First-principles data

Li2Al3TaO8 [#166], (10-14) face by r2SCAN => ionization potential 6.94 eV
2H-aluminum nitride, (10-10) face by r2SCAN+rVV10 => ionization potential 5.83 eV [expt.: AlN (P63mc): ionisation energy = 9.5 eV (air-exposed epitaxial film, unchanged after sputter and anneal, synchrotron ARUPS)]
PtIrCl8 [#21], (001) face by r2SCAN+rVV10 => ionization potential 7.37 eV
YOCl [R-3m], (0001) surface by r2SCAN+D4 => ionization potential 8.29 eV